First-principles data

Compound, Symmetry, Case, Theory, Remark, Result
intermetallic Ta3Mo5, C2, -, HSEsol, -, density of states N(E) averaged over approximately E_F ± 0.2 eV 0.404 states/eV per atom
Nb4AsP3, Pmm2, -1.5% equibiaxial strain in (001), MS-PBEl, -, density of states N(E) averaged over approximately E_F ± 0.2 eV 0.140 states/eV per atom; E(ε) − E(0) 8.800 meV atom⁻¹; direction-averaged in-plane stress σ_ip (positive for tension) -5.580 GPa
TaNa3Se3S, Cm, -, HSE06, -, lowest optical-branch frequency at the BZ center (negative for an imaginary mode) 40.32 cm^-1
intermetallic RhNi2Sn, P4/mmm, -, PBEsol, -, C12 178.6 GPa; C13 156.0 GPa; C33 258.4 GPa; C44 108.2 GPa; maximum spin magnetic moment on a single atom 0.195 μ_B; ν (Hill average) 0.315
zinc-blende MgSe, -, "+2.4% biaxial strain in (001), no Poisson relaxation", LDA, -, E(ε) − E(0) 9.101 meV atom⁻¹; direction-averaged in-plane stress σ_ip (positive for tension) 2.354 GPa
ScGaAl2N4, Pm, -, PBEsol, without LO-TO splitting, top zone-centre optical mode 752 cm^-1
CdHg2ZnS4 (cadmium mercury zinc sulfide), R3m, -, r2SCAN, -, electron effective mass m* 0.08 m_0
K2AlF5, P4/mmm, -, r2SCAN, -, computed energy gap 7.5 eV
intermetallic IrPtCuAl, Pmmm, -, r2SCAN, without LO-TO splitting, top zone-centre optical mode 298 cm^-1
YAl2ScO6, P1, -, PBEsol, -, lowest optical-branch frequency at the BZ center (negative for an imaginary mode) 97.80 cm^-1; mean clamped-ion dielectric constant 4.026; zero-frequency electronic refractive index (directional average) 2.007
LiRbGeF6, P312, fixed CsLiGeF6 cell, r2SCAN, -, computed energy gap 7.0 eV
rock-salt TiN, Fm-3m, -1% biaxial strain in the (111) plane, MEAM (force field), -, E(ε) − E(0) 3.841 meV atom⁻¹; direction-averaged in-plane stress σ_ip (positive for tension) -6.578 GPa